DFT results

[HSE06 hybrid DFT] O interstitial close to the Si(110)/SiO2 interface, 1.2 Å into the Si from interface 2, bonded to 2 Si at charge 0, bonded to 2 Si at charge -2 (remark: one site in one model; one charge is only metastable; its rebonding leaves an atom further out short of a bond; a charge may be bound only by the small cell; this method missed its lab check): (0/-1) charge transition level above the Si VBM = 3.78 eV, thermodynamic transition level (0/-1), energy below the conduction band minimum of Si = -2.66 eV, thermodynamic charge-state transition energy (0/-1) measured from the valence band top of amorphous SiO2 = 7.38 eV, depth of the (0/-1) defect level below the conduction band edge of amorphous SiO2 = 0.09 eV
[TASK] O vacancy with added H and Cl near the interface of Si4O5N2 on Si(001), a-Si4O5N2 side of interface 1, d = 0.3 Å (remark: one site in one model; one charge is only metastable; its depth differs with its charge; the same calculation in HSE06 missed its lab check): (+1/0) charge transition level above the Si VBM = -1.66 eV
[HISS] interstitial Cl near the interface of HfO2/SiO2 on Si(001) (model 2), 1.7 Å into the amorphous SiO2 from interface 4, the lower (001) face of Si against SiO2, bonded to 1 Si at charge +1, bonded to 1 Hf + 1 Si at charge -1 (remark: one site in one model; its rebonding leaves an atom further out short of a bond; its depth differs with its charge; the same calculation in HSE06 missed its lab check): (0/-1) charge transition level above the Si VBM = 0.96 eV
[r2SCAN meta-GGA] Hf_Si near the HfO2/Si(001) interface, lower Si(001)/HfO2 interface (no. 2), 0.4 Å into the amorphous HfO2, site bonded to 2 O + 2 Si (remark: one site in one model; one charge is only metastable; includes a wider rearrangement of the stack; not converged with the cell's size; the same calculation in HSE06 missed its lab check): (+2/+1) charge transition level above the Si VBM = -0.19 eV